compound  symmetry  system  functional  remark  mobility of electrons in the cell [cm²/(V s)]  mobility of holes in the cell [cm²/(V s)]
chalcopyrite silver aluminum telluride  -  light: 520, lifetime: 1, gap: HSE06, bands: semilocal, shift: 0.34  AMSET (on r2SCAN's bands)  with an input set by hand  608.6  89.6
CdGaAlSe4  I-4  -  AMSET (on r2SCAN's bands)  -  200.7  21.9
MgGeAsP  I212121  light: 520, lifetime: 1, gap: HSE06, bands: semilocal  AMSET (on r2SCAN's bands)  -  282.4  299.5
orthorhombic zinc beryllium telluride (ZnBe2Te3)  Imm2  light: lamp, lifetime: 1, gap: HSE06, bands: semilocal  AMSET (on r2SCAN's bands)  -  154.2  150.9
orthorhombic silver magnesium gallium selenide (AgMgGaSe3)  C2221  light: 520, lifetime: 1, gap: HSE06, bands: semilocal  AMSET (on r2SCAN's bands)  -  367.3  13.6
orthorhombic SbAsSe3  Pnma  -  AMSET (on r2SCAN's bands)  -  174.3  16.2
orthorhombic Cd2OS  Pna21  light: lamp, lifetime: 1, gap: HSE06, bands: semilocal  AMSET (on r2SCAN+U's bands)  -  366.6  6.6
Tl2HgSnTe4  I-42m  -  AMSET (on r2SCAN's bands)  -  188.1  26.5